First-principles data

In3PSb2 (P3m1), neutral antimony antisite on the phosphorus site (Sb_P), 24 atoms per supercell by PBE -> average DOS within approximately ±0.4 eV of the Fermi level 0.065 states/eV per atom
E-phase TiNiSi, germanium atom occupying a silicon lattice site (Ge_Si), 1/8 substitution by PBEsol -> average DOS within approximately ±0.4 eV of the Fermi level 0.531 states/eV per atom
ordered Sn0.375Si0.125Ge0.5 (P-43m), neutral silicon antisite on the tin site (Si_Sn), 32 atoms per supercell by PBE -> average DOS within approximately ±0.4 eV of the Fermi level 0.066 states/eV per atom
TiAgZn3P4 (P-43m), C substituting for P, 1 in 16 by r²SCAN (remark: doubtful: the average over energy may be far from the value at the Fermi level itself, and can even change the other way) -> average DOS within approximately ±0.4 eV of the Fermi level 0.405 states/eV per atom
Ti2ReB2 (P4/mbm), tungsten atom occupying a rhenium lattice site (W_Re), 1/6 substitution by PBE -> average DOS within approximately ±0.4 eV of the Fermi level 0.306 states/eV per atom
Pd2SbHg (Fm-3m) by r²SCAN -> average DOS within approximately ±0.4 eV of the Fermi level 0.321 states/eV per atom
NbSeTe (P3m1), neutral niobium self-interstitial (Nb_i), 36 atoms per supercell by PBE+D3(BJ) -> average DOS within approximately ±0.4 eV of the Fermi level 0.563 states/eV per atom
ThAl4C4 (I4/m), germanium atom occupying an aluminum lattice site (Ge_Al), 1/12 substitution by PBEsol -> average DOS within approximately ±0.4 eV of the Fermi level 0.076 states/eV per atom
LaPd2In (P6_3/mmc), strontium atom occupying a lanthanum lattice site (Sr_La), 1/8 substitution by PBE -> average DOS within approximately ±0.4 eV of the Fermi level 0.516 states/eV per atom
ordered Sn0.5Ge0.5 (C2/m), silicon atom occupying a germanium lattice site (Si_Ge), 16.7% Si doping, +4.5% biaxial strain in the (010) plane by r²SCAN -> average DOS within approximately ±0.4 eV of the Fermi level 0.399 states/eV per atom
Hf2Ta3C5 (Immm), neutral tantalum vacancy defect (v_Ta) (site 2 of 2), 30 atoms per supercell by r²SCAN+SOC -> average DOS within approximately ±0.4 eV of the Fermi level 0.195 states/eV per atom
In2GaP2Bi (P3m1), selenium atom occupying a phosphorus lattice site (Se_P) (next to 1 Ga and 3 In), (0001) biaxial strain ε∥ = -1% (ordered-cell indexing), 12.5% Se by PBEsol -> average DOS within approximately ±0.4 eV of the Fermi level 0.190 states/eV per atom
In4Sb3N (P-43m) by PBEsol -> average DOS within approximately ±0.4 eV of the Fermi level 0.408 states/eV per atom
BaFe2Al9 (P6/mmm), neutral iron vacancy defect (v_Fe), 24 atoms per supercell by revTPSS -> average DOS within approximately ±0.4 eV of the Fermi level 0.434 states/eV per atom
Fe3Sn (Fm-3m), lead atom occupying a tin lattice site (Pb_Sn), 1/8 substitution by LAK -> average DOS within approximately ±0.4 eV of the Fermi level 0.760 states/eV per atom, spin polarization around the Fermi energy -64.00 %, total spin magnetic moment of the cell 66.53 μB, largest atomic spin magnetic moment 2.978 μB
Zr3PtS4Te4 (Pm), chlorine atom occupying a sulfur lattice site (Cl_S) (site 1 of 4), 1/8 substitution by r²SCAN+D3(BJ) -> average DOS within approximately ±0.4 eV of the Fermi level 0.217 states/eV per atom
Y2CoGa8 (P4/mmm), neutral Ga vacancy (site 2 of 3), 33-atom cell by r²SCAN -> average DOS within approximately ±0.4 eV of the Fermi level 0.310 states/eV per atom
Ta6CN2 (P-31m) by PBEsol -> average DOS within approximately ±0.4 eV of the Fermi level 0.322 states/eV per atom
SnCdSe2 (P4/mmm), aluminum atom occupying a cadmium lattice site (Al_Cd), 1/8 substitution by PBEsol -> average DOS within approximately ±0.4 eV of the Fermi level 0.193 states/eV per atom
RuWO5 (Amm2), nitrogen atom occupying an oxygen lattice site (N_O) (next to 2 W), (100) biaxial strain ε∥ = +0.75% (ordered-cell indexing), 5% N by PBEsol -> average DOS within approximately ±0.4 eV of the Fermi level 0.270 states/eV per atom
Zr3C2 (R-3c), (0001) slab, 8.0 Å thin film by PBE -> average DOS within approximately ±0.4 eV of the Fermi level 0.877 states/eV per atom
LaNi2P2 (I4/mmm) by r²SCAN+rVV10 -> average DOS within approximately ±0.4 eV of the Fermi level 0.418 states/eV per atom
NbMoS2Se2 (P-6m2) by GFN1-xTB (tight binding) -> average DOS within approximately ±0.4 eV of the Fermi level 0.535 states/eV per atom
ordered W0.5Mo0.5N (P3m1), neutral boron interstitial (B_i), 36 atoms per supercell by PBE+rVV10L -> average DOS within approximately ±0.4 eV of the Fermi level 0.571 states/eV per atom